DFT results

[DFT-r2SCAN] AlSbO4 in Pbcn, no. 60: hole self-trapping energy = 0.583 eV, hole polaron level above the VBM = 1.58 eV
[DFT-r2SCAN] CaCu2S2 in P-3m1, no. 164 (remark: no self-trapped carrier was found): hole self-trapping energy = 0.00 eV
[DFT-r2SCAN] Al2SeS2 in Cc, no. 9: hole self-trapping energy = 0.13 eV, hole polaron level above the VBM = 0.60 eV
[DFT-r2SCAN] Cu7PS6 in P2_13, no. 198 (remark: no self-trapped carrier was found): hole self-trapping energy = 0.00 eV
[DFT-r2SCAN] wolframite InTaO4: hole self-trapping energy = 0.598 eV, hole polaron level above the VBM = 1.86 eV
[DFT-r2SCAN] Ga4SnSb2Se in I-42m (remark: no self-trapped carrier was found): hole self-trapping energy = 0.00 eV
[r2SCAN+rVV10] Sr2Sc2O5 in Ima2, no. 46: hole self-trapping energy = 0.412 eV, hole polaron level above the VBM = 1.45 eV
[r2SCAN+rVV10] CaBi2Te4 in R-3m, no. 166 (remark: no self-trapped carrier was found): hole self-trapping energy = 0.00 eV